Simulation summary

- HfTiO4 (Pc, No. 7), neutral missing titanium atom, 24-atom supercell, referenced to the pure elements: DFT-PBEsol formation energy 15.4 eV
- Ta2Nb3VN6 (P3m1, No. 156), oxygen atom occupying a nitrogen lattice site (site 6 of 6), 16.7% O substitution: DFT-PBEsol (remark: doubtful: the moment doesn't fit the electron count, so bands are partly filled on this k-mesh) net spin magnetic moment per cell 0.756 Bohr magnetons, maximum atom-resolved spin moment 0.652 Bohr magnetons
- Li2PbGeS4 (I-42m), (100) surface, 13.0 Å film: DFT-PBEsol IP 6.2 eV
- In4Al2B2Sb7As (Amm2): DFT-r2SCAN alloy formation enthalpy from the Pmm2 parent compounds In2AlBSb4 and In2AlBAs4 -6.861 meV atom⁻¹
- CoRhAl6 (P-6m2), Sn substituting for Al (next to 3 Rh), 1 in 24: DFT-PBE substitution energy E_sub 1.9 eV
- Mn3Ge (Pm-3m, No. 221): DFT-PBE net magnetization 1.3 μB/atom; vs lab value: Mn3Ge (D0_22, I4/mmm): saturation moment per atom = 0.23 μB (298 K, composition Mn3.4Ge)
- YSc3InN5(010) surface (Imm2, No. 44), 9.2 Å thick layer: DFT-PBEsol IP 3.8 eV
- HfZrO4(100) surface (Pmmn, No. 59), 7.1 Å thick layer: HSE06@PBE calculated bandgap energy 5.4 eV